formula  system  theory  remark  reactive adsorption energy from the gas (negative if exothermic) [eV]
C$_2$F$_4$ adsorbed on α-cristobalite SiO$_2$(101) with 4.9 × 10¹⁴ single silanols per cm²  coverage 0.61 per nm², reacted: C2HOF4 (with OH from the surface, on Si)  rev-vdW-DF2//r2SCAN+rVV10  the same calculation in r2SCAN+rVV10 missed its lab check; other products may be lower  -0.61